Simulation summary

formula	symmetry	theory	mean distance from Cs to its 20 nearest neighbours [Å]
monoclinic MgLiCsO$_{2}$	C2/m, no. 12	DFT (r2SCAN)	3.440